Simulation summary

baddeleyite-type hafnium(IV) oxide, substitutional Sc impurity at the Hf site, charge +1, spin 1, about C1 symmetry, nucleus: Sc with 7 O at 2.11 to 2.21 Å, part of the defect, 2.16 Å from the atom with the most spin by HSE06 (remark: transition-metal guests' couplings missed their lab check; a lower, rearranged state exists) -> smallest-magnitude principal value of the ⁴⁵Sc hyperfine tensor -11.0 MHz, intermediate-magnitude principal value of the ⁴⁵Sc hyperfine tensor -12.1 MHz, largest-magnitude principal value of the ⁴⁵Sc hyperfine tensor -12.9 MHz, core spin-polarisation part of the isotropic HFCC of scandium-45 1.17 MHz